First-principles data

tantalum mononitride (P-6m2, no. 187), dissolved Rh, chemical-potential range limited by precipitation of the pure elements or by vacancies forming spontaneously, without other compounds as competing phases
functional: r2SCAN meta-GGA
remark: this method missed its lab check
equilibrium activation energy Q for diffusion via Ta vacancies in the Ta-rich limit, measured from its lowest-energy site: 6.13 eV
Q (V_N mechanism, equilibrium, Ta-rich, from the most stable site): 8.84 eV
Q (V_Ta mechanism, equilibrium, N-rich, from the most stable site): 3.48 eV
equilibrium activation energy Q for diffusion via N vacancies in the N-rich limit, measured from its lowest-energy site: 16.80 eV